When LaAg2BiS4 (P2/m, #10) is calculated with r²SCAN, the formation energy is -0.93 eV per atom.
When TaVCo2Sn2 (Pm, #6) is calculated with r²SCAN, the formation energy is -0.16 eV per atom.
We ran r²SCAN on Ca2Ni4AlSn3 (P-4m2, #115) and found that its formation energy is -0.41 eV per atom.
When GaTh5Se4 (I4/m, #87) is calculated with r2SCAN+rVV10, the formation energy is -1.53 eV per atom.
We ran r²SCAN on CsCm2F8 (C2/m, #12) and found that its formation energy is -3.74 eV per atom.
We ran r²SCAN on BiCuMgS3 (P21/m) and found that its formation energy is -0.72 eV per atom.
We ran r²SCAN on NbPd2Al3 (P4/mmm, #123) and found that its formation energy is -0.72 eV per atom.
We ran r2SCAN+U on SrBi3Fe3TiO12 (R3) and found that its formation energy is -2.00 eV per atom.
When FeWO4Cl (P4/nmm) is calculated with r2SCAN+U+rVV10, the formation energy is -1.81 eV per atom.
When CsKSiTe2Se (C2/m, #12) is calculated with r2SCAN+rVV10, the formation energy is -0.91 eV per atom.
We ran r²SCAN on Li2Cr2TiS6 (C2/m, #12) and found that its formation energy is -1.35 eV per atom.
We ran r²SCAN on Rb3(B12H12)I (R-3m) and found that its formation energy is -0.51 eV per atom.
We ran r²SCAN on Ti2Ni-type Mg2Pd and found that its formation energy is -0.53 eV per atom.
When ZrMoGe (Pnma, #62) is calculated with r²SCAN, the formation energy is -0.65 eV per atom.
We ran r2SCAN+U on PmCrWO6 (P-31c, #163) and found that its formation energy is -2.77 eV per atom.
We ran r2SCAN+rVV10 on C5HBrClN3S (P21/c) and found that its formation energy is 0.14 eV per atom.